DFT results

With r²SCAN+rVV10, we obtain for a neutral Ba interstitial in NaBa4CuC2O10 (space group I-42m) (36-atom cell, from the pure elements) a defect formation enthalpy ΔHf of 2.51 eV.

With AM05, we obtain for the (11-20) surface of SrHOCl (space group P63mc) (8.2 Å film) an electron affinity χ of 0.85 eV.

Calculations on neutral antisite chromium on the indium sublattice in Al1 C2 Cr4 In1 (space group P-6m2) (supercell size: 32 atoms, reference: pure elements) with hybrid DFT (HSE06) (remark: doubtful: it includes the strain energy of another functional's geometry) yield a defect formation enthalpy ΔHf of -5.65 eV.

Calculations on the As1 Sn3 Te2(110) surface (space group I4/mmm) (12.1 Å thick film) with DFT (LDA) yield an E_vac − EF of 4.63 eV.

Calculations on neutral argon at an interstitial site in monoclinic Ba2CuSi2O7 (24-atom supercell) with hybrid DFT (HSE06) (remark: doubtful) yield a calculated widest band gap in the vicinity of the Fermi level of 3.508 eV.

With DFT-PBEsol, we obtain for Ag3 Pt2 Y3 (space group P-62m) a volume per atom of 21.1 Å3/atom.

Calculations on the Ba1 Mn1 P2 Se8(10-10) surface (space group P-3) (15.8 Å thick film) with DFT-PBEsol yield a VBM depth below vacuum of 5.54 eV.

With SG4, we obtain for Al1 Ca2 Cu3 Sn4 (space group P-4m2) an electronic density of states near the Fermi level (within about 0.4 eV) of 0.271 states/eV per atom.

With r²SCAN+SOC, we obtain for the Ga1 In1 N1 Sb1(100) surface (space group Pmn2_1) (5.7 Å thick film) a VBM depth below vacuum of 5.11 eV.

Calculations on a neutral cadmium vacancy in Cd2 Hg1 Se4 Zn1 (space group Amm2) (supercell size: 32 atoms, reference: pure elements) with DFT (r2SCAN) yield a defect formation enthalpy ΔHf of 3.37 eV.

Calculations on the (10-10) surface of VMoF6 (space group R-3) (7.4 Å film) with hybrid DFT (HSE06) yield a mean nearest-neighbour distance of 1.915 Å, a geometric slab thickness excluding atomic radii of 8.614 Å and a minimum nearest-neighbour distance of 1.729 Å.

Calculations on the Mg1 Mn1 P1(100) surface (space group P4/nmm) (9.3 Å thick film) with hybrid DFT (HSE06) yield a magnetization M of 1.29 μB/atom.

Calculations on the Ag1 Ca2 Cu2(010) surface (space group C2/c) (5.6 Å thick film) with HSEsol yield a calculated VBM–CBM gap of 0.00 eV.

Calculations on P substituting for Cu in Sr2CuO3 (space group Immm) (1 in 5) with WC yield an electronic density of states near the Fermi level (within about 0.4 eV) of 0.123 states/eV per atom.

Calculations on the La2 Ni3 Si2(001) surface (space group C2/m) (17.8 Å thick film) with r²SCAN+rVV10 (remark: doubtful: it includes the strain energy of another functional's geometry) yield an E_surf of 1.64 J/m².

Calculations on a sheet of ScHf3Te8 (space group C2/m) (1 layer) with rVV10 (remark: doubtful) yield an E_vac − EF of 5.40 eV.

With hybrid DFT (HSE06), we obtain for the Si1 Ta2(100) surface (space group Pnma) (10.1 Å thick film) a calculated VBM–CBM gap of 0.00 eV. Experimentally, bulk Si1 Ta2 (I4/mcm) has a band gap of 0 eV (metallic, no gap).

Calculations on the Pb1 Te4 Y2(001) surface (space group C2/m) (6.8 Å thick film) with DFT-PBEsol yield an E_surf of 0.55 J/m².

Calculations on germanium on the palladium site in pyrite-type PdSe2 (substitution level 1/8) with r²SCAN+SOC yield an electronic density of states near the Fermi level (within about 0.4 eV) of 0.556 states/eV per atom.

Calculations on Mg2TiO4 (space group P4122) with r²SCAN-L yield an E_form of -3.10 eV/atom. In the lab, Mg2TiO4 (Fd-3m) shows a formation enthalpy of -2164 kJ/mol (298 K).

With vdW-DF3-opt2, we obtain for InGa3AsPSb2 (space group I212121) (remark: doubtful: it includes the strain energy of another functional's geometry) an E_form of -0.17 eV/atom.

Calculations on the Co2 Sn3(0001) surface (space group P6_3/mmc) (18.9 Å thick film) with optB86b-vdW yield an E_vac − EF of 4.33 eV.

Calculations on the Bi2 Sb1 Te1(10-10) surface (space group R-3m) (8.0 Å thick film) with MS0 (remark: doubtful) yield an electronic density of states near the Fermi level (within about 0.2 eV) of 0.469 states/eV per atom.

Calculations on an ultrathin sheet of Al1 Cl6 Co1 with PBEsol+U yield an electron affinity χ of 5.39 eV.

Calculations on the Ga1 Se2 Y1(11-20) surface (space group R-3m) (4.0 Å thick film) with DFT-PBEsol yield an E_surf of 0.54 J/m².

With DFT (r2SCAN), we obtain for Na1 O6 Zr3 (space group Cm) a volume per atom of 12.9 Å3/atom.

With r²SCAN+rVV10, we obtain for neutral antisite silicon on the nickel sublattice in E-phase TiNiSi (supercell size: 24 atoms, reference: pure elements) a defect formation enthalpy ΔHf of 1.28 eV.

With DFT-PBEsol, we obtain for a (001) film of AlSn4 (about 13 Å thick, with Pb for the outermost Sn) an E_vac − EF of 3.94 eV.

With MS-B86bl, we obtain for the Al1 Au1 Ca1(100) surface (space group P4/nmm) (10.7 Å thick film) an electronic density of states near the Fermi level (within about 0.2 eV) of 0.590 states/eV per atom.

Calculations on the Ga1 Ni1 Sc2(110) surface (space group P4/mmm) (6.8 Å thick film) with DFT (r2SCAN) yield an E_surf of 1.40 J/m².

With DFT-PBEsol, we obtain for the Au2 Ga1 Sb1(110) surface (space group I-42d) (11.2 Å thick film) an electronic density of states near the Fermi level (within about 0.2 eV) of 0.401 states/eV per atom.

Calculations on a (10-10)-oriented film of Mn3 Sn1 (thickness ≈ 9 Å, Pb substituted for the outermost Sn) with BEEF-vdW yield a magnetization M of 1.20 μB/atom.